DFT results

With DFT-r2SCAN, we obtain for tetragonal Sc5Sb4Se (I4/m) a V/N of 24.5 Å^3/atom. With r²SCAN+rVV10, we obtain for a (100)-oriented surface of tetragonal Sc5Al3 (I4/mmm) (8.7 Å thick film) a specific surface energy of 1.45 J/m^2. Calculations on NiAs-type SnCu (P63/mmc) with optB88-vdW yield an electronic density of states near the Fermi level (within about 0.4 eV) of 0.318 states/eV per atom. With DFT (LDA), we obtain for NaSnF2Br (P21/m) an orientationally averaged effective hole mass (harmonic average) of 1.097 m0. With DD-RSH-CAM, we obtain for a Ga_P⁰ center (site 2 of 2) in orthorhombic GaAl6P4As3 (Imm2) (28-site supercell) (remark: doubtful: the moment doesn't fit the electron count, so bands are partly filled on this k-mesh) a computed HOMO-LUMO energy gap ΔE_HL of 0.000 eV, a net spin magnetization integrated over the cell of 1.5 Bohr magnetons and a maximum site-projected spin moment of 0.261 Bohr magnetons. Calculations on Ta5Ru6Pt (Immm) with DFT-HSE06 (remark: doubtful: it includes the strain energy of another functional's geometry) yield an E_f of -0.57 eV/atom. With r²SCAN+SOC, we obtain for a (100)-oriented surface of tetragonal ZrTaC2 (P4/nmm) (6.4 Å thick film) (remark: doubtful) an electronic density of states near the Fermi level (within about 0.2 eV) of 0.485 states/eV per atom. Calculations on the (10-10) surface of HgBi2 (P-3m1) (3.9 Å film) with DFT-PBEsol yield a specific surface energy of 0.32 J/m^2. Calculations on monoclinic SnPtS2Se2 (C2) with optB88-vdW (remark: doubtful: it includes the strain energy of another functional's geometry) yield an E_f of -0.19 eV/atom. Calculations on Ti4C3Bi (P63/mmc) with DFT-HSE06 yield an electronic density of states near the Fermi level (within about 0.4 eV) of 0.379 states/eV per atom. Calculations on orthorhombic Cu5In (Cmmm) with PET-OMAD-S (machine-learned potential) yield an E_f of 0.02 eV/atom. With DFT-HSE06, we obtain for the (100) surface of Pd8Cu2In (C2/m) (6.6 Å film) (remark: doubtful: it includes the strain energy of another functional's geometry) a specific surface energy of 1.52 J/m^2.